Simulation summary

Al8 Co1 Zr2 in P4/mmm, neutral vacant Al site (site 3 of 3), simulation box of 33 atoms; HSE06; mean density of states in a window of roughly ±0.4 eV centred on EF: 0.286 states/eV per atom
Fe1 Sc2 Si1 Sn1 in C2/m, neutral antisite Fe on the Si sublattice, simulation box of 30 atoms; PBEsol; mean density of states in a window of roughly ±0.4 eV centred on EF: 0.735 states/eV per atom; spin polarization near the Fermi level: -1.74 %; total magnetization of the cell: 3.309 μ_B; highest spin magnetic moment among all atomic sites: 1.615 μ_B
Hf1 Se2 Ta1 Te2 in P2/m; rVV10; mean density of states in a window of roughly ±0.4 eV centred on EF: 0.454 states/eV per atom
Ag2 Cu3 in P4_2/m; vdW-DF2; mean density of states in a window of roughly ±0.4 eV centred on EF: 0.271 states/eV per atom
As4 Ge1 Si1 Zn2 in Ama2; BLYP; mean density of states in a window of roughly ±0.4 eV centred on EF: 0.122 states/eV per atom
Ag3 In1 La3 in P-1; r²SCAN+SOC; mean density of states in a window of roughly ±0.4 eV centred on EF: 0.987 states/eV per atom
Ni1 Si8 Ti5 Zr2 in Pm, neutral vacant Si site (site 3 of 8), simulation box of 32 atoms; GAM; mean density of states in a window of roughly ±0.4 eV centred on EF: 0.591 states/eV per atom
Mo1 Nb1 O8 Ti2 in C222; r2SCAN; mean density of states in a window of roughly ±0.4 eV centred on EF: 0.230 states/eV per atom; spin polarization near the Fermi level: 78.36 %; highest spin magnetic moment among all atomic sites: 2.187 μ_B
Hf2 N2 Zr1 in R3m, neutral vacant Hf site (site 2 of 2), simulation box of 35 atoms; OFR2 (remark: doubtful: the average over energy may be far from the value at the Fermi level itself, and can even change the other way); mean density of states in a window of roughly ±0.4 eV centred on EF: 0.526 states/eV per atom
N2 Zr3 in C2/m, Hf replacing Zr (site 1 of 2), 1 of 21 replaced; r²SCAN+SOC; mean density of states in a window of roughly ±0.4 eV centred on EF: 0.422 states/eV per atom
Cu1 Ni1 Sb2 Sr2 in P-6m2; r2SCAN (remark: doubtful); mean density of states in a window of roughly ±0.4 eV centred on EF: 0.423 states/eV per atom
Cu2 Se3 Sn1 Te1 Zn1 in Cm, As replacing Te, 1 of 4 replaced; HSE12; mean density of states in a window of roughly ±0.4 eV centred on EF: 0.178 states/eV per atom
Mn3Pt in Pm-3m, Ru substituting for Mn, 16.7% Ru; OFR2 (remark: doubtful); mean density of states in a window of roughly ±0.4 eV centred on EF: 0.913 states/eV per atom; spin polarization near the Fermi level: 9.80 %; highest spin magnetic moment among all atomic sites: 3.114 μ_B
Al2 Co1 Cu3 Ti2 in Pm, neutral vacant Ti site (next to 4 Al, 6 Cu and 4 Ti), simulation box of 32 atoms; PBEsol; mean density of states in a window of roughly ±0.4 eV centred on EF: 0.657 states/eV per atom
Ca1 Mg1 Sr14 in P4/mmm; HSEsol; mean density of states in a window of roughly ±0.4 eV centred on EF: 1.030 states/eV per atom
SnTe in Fmmm; revTPSS; mean density of states in a window of roughly ±0.4 eV centred on EF: 0.260 states/eV per atom
Al2 Pd3 Y1 in P6_3/mmc, Co replacing Pd (4-fold site), 1 of 24 replaced; r2SCAN; mean density of states in a window of roughly ±0.4 eV centred on EF: 0.389 states/eV per atom
PtTe2 in P-3m1, S substituting for Te, 1 in 18; MS-PBEl; mean density of states in a window of roughly ±0.4 eV centred on EF: 0.377 states/eV per atom
Ba2 Ga3 Si1 Zn4 in P-4m2; optB88-vdW; mean density of states in a window of roughly ±0.4 eV centred on EF: 0.449 states/eV per atom
Ag1 Zn2 Zr1 in P4/mmm, neutral antisite Zn on the Zr sublattice, simulation box of 32 atoms; r²SCAN+D3(BJ)-ATM; mean density of states in a window of roughly ±0.4 eV centred on EF: 0.474 states/eV per atom
Co1 In1 Ni1 Sb1 in Pmma; r2SCAN; mean density of states in a window of roughly ±0.4 eV centred on EF: 0.549 states/eV per atom; spin polarization near the Fermi level: -21.63 %; highest spin magnetic moment among all atomic sites: 1.155 μ_B
Hf1 Mg3 Zr12 in P4/mmm, neutral antisite Hf on the Mg sublattice (site 2 of 2), simulation box of 32 atoms; r²SCAN-L; mean density of states in a window of roughly ±0.4 eV centred on EF: 1.198 states/eV per atom
Cu1 Ni1 Sn2 in Pmma, neutral vacant Cu site, simulation box of 32 atoms; vdW-DF2; mean density of states in a window of roughly ±0.4 eV centred on EF: 0.487 states/eV per atom
Sr5Pb3F in Fmmm, neutral Pb vacancy (9-fold site), 36-atom cell; PBEsol; mean density of states in a window of roughly ±0.4 eV centred on EF: 0.540 states/eV per atom